| compound | symmetry | functional | remark | result |
|---|---|---|---|---|
| HoAgTe2 | P-421m | r2SCAN + spin-orbit coupling | The undoped crystal's own electrons and holes change the coefficient by 10 μV/K or more up to 10¹⁸ per cm³ at 900 K, and the second set's often at heavier doping and lower temperature too. Those values hang on the gap, and on giving electrons and holes the same relaxation time. r2SCAN usually makes a gap too narrow. In the DFT code and without spin-orbit coupling, HSE06 gives these bands a gap of 1.42 eV | S (undoped, τ ∝ 1/DOS, 600 K) 455 μV/K; S (undoped, τ ∝ 1/DOS, 900 K) 270 μV/K |
| AgSnSbS4 | Imma | HSE06 + spin-orbit coupling | - | S (undoped, τ ∝ 1/DOS, 300 K) -708 μV/K; S (undoped, τ ∝ 1/DOS, 600 K) -355 μV/K; S (undoped, τ ∝ 1/DOS, 900 K) -238 μV/K |
| NdAgPb | P63mc | r2SCAN + spin-orbit coupling | The undoped crystal's own electrons and holes change the coefficient by 10 μV/K or more up to 10²⁰ per cm³ at 300 K, up to 10²⁰ at 600 K and up to 10²⁰ at 900 K, and the second set's often at heavier doping and lower temperature too. Those values, of which some even have their sign reversed, hang on the overlap, and on giving electrons and holes the same relaxation time. r2SCAN can close a real gap. In the DFT code and without spin-orbit coupling, HSE06 gives these bands no gap | S (undoped, τ ∝ 1/DOS, 300 K) 35 μV/K; S (undoped, τ ∝ 1/DOS, 600 K) 54 μV/K; S (undoped, τ ∝ 1/DOS, 900 K) 41 μV/K |
| AgCdAlTe3 | Cm | HSE06 + spin-orbit coupling | - | S (undoped, τ ∝ 1/DOS, 600 K) -995 μV/K; S (undoped, τ ∝ 1/DOS, 900 K) -660 μV/K |
| Ca2ZnP2 | Cmc21 | r2SCAN + spin-orbit coupling | - | S (undoped, τ ∝ 1/DOS, 600 K) -561 μV/K; S (undoped, τ ∝ 1/DOS, 900 K) -464 μV/K |
| Hg2GeO4 | Fddd | r2SCAN + spin-orbit coupling | The undoped crystal's own electrons and holes change the coefficient by 10 μV/K or more up to 10¹⁸ per cm³ at 900 K, and the second set's often at heavier doping and lower temperature too. Those values hang on the gap, and on giving electrons and holes the same relaxation time. r2SCAN usually makes a gap too narrow. HSE06 gives these bands a gap of 2.47 eV | S (undoped, τ ∝ 1/DOS, 900 K) -837 μV/K |
| SnGeTe2 | R-3m | HSE06 + spin-orbit coupling | - | S (undoped, τ ∝ 1/DOS, 300 K) 232 μV/K; S (undoped, τ ∝ 1/DOS, 600 K) 114 μV/K; S (undoped, τ ∝ 1/DOS, 900 K) 79 μV/K |
| Pd3P2Se6S2 | P-3m1 | r2SCAN + spin-orbit coupling | The undoped crystal's own electrons and holes change the coefficient by 10 μV/K or more up to 10¹⁸ per cm³ at 900 K, and the second set's often at heavier doping and lower temperature too. Those values hang on the gap, and on giving electrons and holes the same relaxation time. r2SCAN usually makes a gap too narrow. HSE06 gives these bands a gap of 2.07 eV | S (undoped, τ ∝ 1/DOS, 900 K) -706 μV/K |
| Sr2IrNbO6 | C2/m | r2SCAN + spin-orbit coupling | The undoped crystal's own electrons and holes change the coefficient by 10 μV/K or more up to 10¹⁸ per cm³ at 900 K, and the second set's often at heavier doping and lower temperature too. Those values hang on the gap, and on giving electrons and holes the same relaxation time. r2SCAN usually makes a gap too narrow. HSE06 gives these bands a gap of 2.55 eV | S (undoped, τ ∝ 1/DOS, 900 K) -799 μV/K |
| shandite-type Pd3Pb2S2 | - | r2SCAN + spin-orbit coupling | The undoped crystal's own electrons and holes change the coefficient by 10 μV/K or more up to 10²¹ per cm³ at 300 K, up to 10²¹ at 600 K and up to 10²¹ at 900 K, and the second set's often at heavier doping and lower temperature too. Those values, of which some even have their sign reversed, hang on the overlap, and on giving electrons and holes the same relaxation time. r2SCAN can close a real gap | S (undoped, τ ∝ 1/DOS, 300 K) -40 μV/K; S (undoped, τ ∝ 1/DOS, 600 K) -85 μV/K; S (undoped, τ ∝ 1/DOS, 900 K) -102 μV/K |
| SrLa4ON4 | I4/m | r2SCAN + spin-orbit coupling | The undoped crystal's own electrons and holes change the coefficient by 10 μV/K or more up to 10¹⁸ per cm³ at 600 K and up to 10¹⁹ at 900 K, and the second set's often at heavier doping and lower temperature too. Those values, of which some even have their sign reversed, hang on the gap, and on giving electrons and holes the same relaxation time. r2SCAN usually makes a gap too narrow. HSE06 gives these bands a gap of 1.31 eV | S (undoped, τ ∝ 1/DOS, 600 K) -595 μV/K; S (undoped, τ ∝ 1/DOS, 900 K) -423 μV/K |
| Bi2TeSe2 | R3m | r2SCAN + spin-orbit coupling | The undoped crystal's own electrons and holes change the coefficient by 10 μV/K or more up to 10¹⁸ per cm³ at 300 K, up to 10¹⁹ at 600 K and up to 10²⁰ at 900 K, and the second set's often at heavier doping and lower temperature too. Those values, of which some even have their sign reversed, hang on the gap, and on giving electrons and holes the same relaxation time. r2SCAN usually makes a gap too narrow. HSE06 gives these bands a gap of 0.06 eV | S (undoped, τ ∝ 1/DOS, 300 K) -130 μV/K; S (undoped, τ ∝ 1/DOS, 600 K) -98 μV/K; S (undoped, τ ∝ 1/DOS, 900 K) -79 μV/K |
| Ba2ZrTaS6 | P21/c | HSE06 + spin-orbit coupling | - | S (undoped, τ ∝ 1/DOS, 300 K) -4 μV/K; S (undoped, τ ∝ 1/DOS, 600 K) -8 μV/K; S (undoped, τ ∝ 1/DOS, 900 K) -11 μV/K |
| BiInS | C2/m | r2SCAN + spin-orbit coupling | The undoped crystal's own electrons and holes change the coefficient by 10 μV/K or more up to 10¹⁹ per cm³ at 600 K and up to 10¹⁹ at 900 K, and the second set's often at heavier doping and lower temperature too. Those values hang on the gap, and on giving electrons and holes the same relaxation time. r2SCAN usually makes a gap too narrow. HSE06 gives these bands a gap of 0.41 eV | S (undoped, τ ∝ 1/DOS, 300 K) -435 μV/K; S (undoped, τ ∝ 1/DOS, 600 K) -237 μV/K; S (undoped, τ ∝ 1/DOS, 900 K) -164 μV/K |
| Ca3Mg2Cu2As4 | P-3m1 | r2SCAN + spin-orbit coupling | The undoped crystal's own electrons and holes change the coefficient by 10 μV/K or more up to 10¹⁸ per cm³ at 600 K and up to 10¹⁹ at 900 K, and the second set's often at heavier doping and lower temperature too. Those values hang on the gap, and on giving electrons and holes the same relaxation time. r2SCAN usually makes a gap too narrow. HSE06 gives these bands a gap of 0.87 eV | S (undoped, τ ∝ 1/DOS, 300 K) 773 μV/K; S (undoped, τ ∝ 1/DOS, 600 K) 426 μV/K; S (undoped, τ ∝ 1/DOS, 900 K) 319 μV/K |
| Cu2CdSiS4 | I-42m | r2SCAN + spin-orbit coupling | - | S (undoped, τ ∝ 1/DOS, 900 K) -746 μV/K |